Computed values

Task: estimate the DFT-r2SCAN result for Ta-site vanadium in TaN (No. 189) (most stable of the symmetry-inequivalent sites) (remark: not checked against measurements; may not be converged with the cell's size).
Answer: defect formation energy of dissolved V, chemical potentials fixed by bulk V and bulk Ta 0.43 eV

Q: What does PBEsol on r²SCAN geometries give for ruthenium interstitial in amorphous La2Hf2O7 (defect charge -1, EF at mid-gap, mean over cells (lowest-energy site in each)) (remark: not checked against measurements; a learned potential made the glass)?
A: The E_sol vs. bulk Ru is 4.18 eV and the incorporation energy relative to an isolated Ru atom is -3.59 eV.

Task: estimate the RPBE on r²SCAN geometries result for Si-site vanadium in ZrSi2 (No. 63) (most favorable crystallographically distinct site, rich conditions limited only by the pure elements or spontaneous vacancies, no other intermetallics or compounds included) (remark: not checked against measurements).
Answer: V impurity formation energy in the Zr-rich limit, referenced to bulk V 0.29 eV and V impurity formation energy in the Si-rich limit, referenced to bulk V 1.11 eV

Q: What does RPBE on r²SCAN geometries give for a Co_Mo center in AlMo3 (No. 223) (Δμi ≤ 0 and vacancy E_f ≥ 0 as the only bounds on the rich limits, no limits from other compounds) (remark: not checked against measurements)?
A: The Co impurity formation energy in the Mo-rich limit, referenced to bulk Co is 1.00 eV and the Co impurity formation energy in the Al-rich limit, referenced to bulk Co is 0.69 eV.

Task: estimate the PBEsol on r²SCAN geometries result for a Be_Al center in Al2Au (No. 225) (remark: not checked against measurements).
Answer: defect formation energy of dissolved Be, chemical potentials fixed by bulk Be and bulk Al 0.93 eV

Q: What does PBEsol on r²SCAN geometries give for a Nb_i center in TiC (No. 225) (remark: not checked against measurements; it pushes an atom of Ti off its site)?
A: The Nb defect formation energy (reference: elemental bulk Nb) is 8.09 eV.

Q: What does DD-PBE0 on r²SCAN geometries give for magnesium interstitial in amorphous La2Si2O7 (charge state q = 0, lowest-energy site per supercell, averaged over supercells) (remark: not checked against measurements; a learned potential made the glass; the glass settled further in some cells)?
A: The incorporation energy relative to an isolated Mg atom is -1.85 eV.

Q: What does RPBE on r²SCAN geometries give for sodium interstitial in amorphous Ta4N (relaxed from the largest voids, site-averaged) (remark: not checked against measurements; a learned potential made the glass)?
A: The E_sol vs. bulk Na is 2.62 eV.

Q: What does PBEsol on r²SCAN geometries give for the vanadium interstitial in TiSi2 (No. 63) (remark: not checked against measurements)?
A: The V defect formation energy (reference: elemental bulk V) is 2.86 eV.

Q: What does PBEsol on r²SCAN geometries give for a Sb_Ta center in Ta2N (No. 162) (remark: not checked against measurements)?
A: The defect formation energy of dissolved Sb, chemical potentials fixed by bulk Sb and bulk Ta is 4.28 eV.

Q: What does PBEsol on r²SCAN geometries give for interstitial Ag in Nb (Im-3m) (remark: not checked against measurements)?
A: The Ag defect formation energy (reference: elemental bulk Ag) is 4.36 eV.

Task: estimate the DFT-r2SCAN result for sodium interstitial in amorphous Ni50Ta50 (relaxed from the largest voids, site-averaged) (remark: not checked against measurements; a learned potential made the glass).
Answer: E_sol vs. bulk Na 3.26 eV and E_sol at the saddle point of the easiest hop, referenced to bulk Na 5.03 eV

Q: What does RPBE on rescaled r²SCAN geometries give for a Br_i center in AlTi (No. 123) (ground-state site, Br next to 2 Al and 4 Ti, Al displaced from lattice positions, reference Br2(g)) (remark: not checked against measurements; run without spin, though r2SCAN would give the crystal moments)?
A: The E_sol (no ZPE) is 3.96 eV and the solution energy with zero-point vibrational energy (ZPVE) evaluated at the r2SCAN level is 3.99 eV.

Task: estimate the r²SCAN+rVV10 on rescaled r²SCAN geometries result for Cl bound to the C vacancy in HfC (No. 225) (relative to the defect-free crystal, Cl adjacent to 6 Hf, HCl as Cl source and H2 as by-product, pure C as reservoir for the removed C) (remark: not checked against measurements).
Answer: E_sol (no ZPE) 1.13 eV and solution energy with zero-point vibrational energy (ZPVE) evaluated at the r2SCAN level 1.14 eV

Task: estimate the PBEsol on r²SCAN geometries result for an Ag_W center in W (No. 223) (most stable of the symmetry-inequivalent sites) (remark: not checked against measurements).
Answer: Ag defect formation energy (reference: elemental bulk Ag) 1.96 eV

Task: estimate the r²SCAN+rVV10 on r²SCAN geometries result for an excess Zn atom in BPSG with B:P:Si = 3:2:14 (defect charge +2, EF at mid-gap, mean over cells (lowest-energy site in each)) (remark: not checked against measurements; the glass is a bond-switching model).
Answer: E_sol vs. bulk Zn 1.64 eV and incorporation energy relative to an isolated Zn atom -0.04 eV